Calculations on the reaction Hf(OiPr)4 → Hf(OiPr)3* + OiPr* (Hf(OiPr)4 = tetraisopropoxohafnium) at a full inhibitor layer of aniline (bound by aniline → C6H6N* + ½ H2; 2.7 per nm²), less one molecule per cell, on clean W(110) (1.48 nm² cell, gas at 10 Pa) with transition-state theory on r2SCAN+rVV10 (remark: not checked against measurements; a lower path may exist; an unconfirmed saddle; with estimated vibrations) yield an Arrhenius activation energy of the surface reaction starting from the adsorbed state at 250 °C of 0.17 eV, a log10 of the prefactor of the reaction from the adsorbed state in s⁻¹ at 250 °C of 13.1, a log10 of the rate constant from the adsorbed state in s⁻¹ at 250 °C of 11.4, a log k_b (base 10, backward reaction, s⁻¹) at 250 °C of 12.1 and a log10 of forward reaction events per site per second at 250 °C, disregarding the reverse reaction of 4.1.

Calculations on the reaction Ru(EtCp)2 → C14H17Ru* + H* (by C-H scission; Ru(EtCp)2 = bis(ethylcyclopentadienyl)ruthenium) at a full inhibitor layer of butanethiol (bound by BuSH → C4H9S* + ½ H2; 5.9 per nm²) on bare Cu(100) (1.01 nm² cell, gas at 10 Pa) with transition-state theory on r2SCAN+rVV10 (remark: not checked against measurements; a surface atom is drawn up, over an unknown barrier; from a constrained structure, not a true saddle; its electronic state is in doubt; with estimated vibrations) yield a log10 of the fraction of impinging molecules that react at 250 °C of -43.0.

Calculations on tetrakis(dimethylamido)hafnium adsorbed on a full inhibitor layer of 1,2-ethanedithiol (bound by ethanedithiol + NH2* → C2H5S2* + NH3; 3.4 per nm²) on amorphous Si₃N₄ with surface densities of 4.3 NH₂ and 4.3 NH per nm² (1.16 nm² cell) with transition-state theory on r2SCAN+rVV10 (remark: not checked against measurements; one patch of a glass that a learned potential made; the reference layer relaxed to a lower form; the slab has a lower form; with estimated vibrations) yield a k_B T² d ln k_des/dT for molecular desorption at 250 °C of 0.79 eV, a log10 of the frequency factor for molecular desorption in s⁻¹ at 250 °C of 20.0, a base-10 logarithm of the rate constant for desorption of the intact molecule in s⁻¹ at 150 °C of 10.5 and a base-10 logarithm of the rate constant for desorption of the intact molecule in s⁻¹ at 250 °C of 12.3.

Calculations on the reaction Mo(MeCp)(CO)2(NO) → Mo(MeCp)(CO)(NO)* + CO (Mo(MeCp)(CO)2(NO) = dicarbonyl(methylcyclopentadienyl)(nitrosyl)molybdenum) at a full inhibitor layer of (dimethylamino)trimethylsilane (bound by SiMe3(NMe2) + H* → SiC3H9* + C2H7N; 2.8 per nm²), less one molecule per cell, on amorphous SiO₂ film surface with an areal OH density of 4.1/nm² (1.45 nm² cell, gas at 10 Pa) with transition-state theory on optB88-vdW//r2SCAN+rVV10 (remark: not checked against measurements; an unconfirmed saddle; one patch of a glass that a learned potential made; the slab has a lower form; with estimated vibrations) yield a log10 of the rate constant from the adsorbed state in s⁻¹ at 250 °C of -4.3.

Calculations on the reaction O-H* + Hf(MeCp)2Me(OMe) → O-Hf(MeCp)2(OMe)* + CH4 (Hf(MeCp)2Me(OMe) = methoxo(methyl)bis(methylcyclopentadienyl)hafnium) on (OH + H)/Si(100)-(2×1) (1 OH and 1 H per dimer, all OH on the same side of the row) (1.18 nm² cell) with r2SCAN+rVV10 yield a H–C separation at the saddle point for the bond that forms of 1.64 Å, a Hf–O separation at the saddle point for the bond that forms of 2.34 Å, an O–H separation at the saddle point for the bond that breaks of 1.03 Å, a Hf–C separation at the saddle point for the bond that breaks of 2.47 Å and a lower bound on the imaginary frequency along the reaction coordinate at the transition state of 80 1/cm.

Calculations on methoxo(methyl)bis(methylcyclopentadienyl)hafnium adsorbed on a full inhibitor layer of ethanol (bound by EtOH + OH* → C2H5O* + H2O; 5.9 per nm²) on amorphous HfO2 with 6.7 OH per nm² (1.19 nm² cell) with ωB97M-V//r2SCAN+rVV10 (remark: not checked against measurements; one patch of a glass that a learned potential made) yield an E_ads of the molecule (negative = bound) of -1.02 eV.

With transition-state theory on HSE06-D3(BJ)//r2SCAN+rVV10, we obtain for the reaction O-H* + MoF6 → O-MoF5* + HF at a full inhibitor layer of acetic acid (bound by AcOH + OH* → C2H3O2* + H2O; 5.4 per nm²) on amorphous Al₂O₃ film surface with an areal OH density of 7.2/nm² (1.11 nm² cell, gas at 10 Pa) (remark: not checked against measurements; from a constrained structure, not a true saddle; one patch of a glass that a learned potential made; the constraint may raise the top; the inhibitors move aside, over an unknown barrier; the reference layer relaxed to a lower form; the slab has a lower form; the true top may be higher; with estimated vibrations) a log10 of the fraction of impinging molecules that react at 400 °C of -25.9.

With optB88-vdW//r2SCAN+rVV10, we obtain for the reaction [C3H3N2]* + Ru(tmm)(CO)3 → [C3H3N2]Ru(tmm)(CO)2* + CO (Ru(tmm)(CO)3 = tricarbonyl(trimethylenemethane)ruthenium) at a full inhibitor layer of imidazole (bound by imidazole → C3H3N2* + ½ H2; 4.4 per nm²) on clean Ru(0001) (1.57 nm² cell) (remark: not checked against measurements; the separated products may be too high) a reaction energy from the separated reactants to the separated products of 0.13 eV.